When an O dangling bond (backed by one Hf) near the interface of amorphous HfO2 on monolayer WSe2 (1.3 angstroms inside the HfO2 (amorphous) from interface 1) is calculated with r2SCAN+rVV10 (remark: one site in one model; a metastable level in HSE06; the same calculation in HSE06 missed its lab check), the +1/0 transition energy above the valence-band top of single-layer WSe2 is 0.12 eV.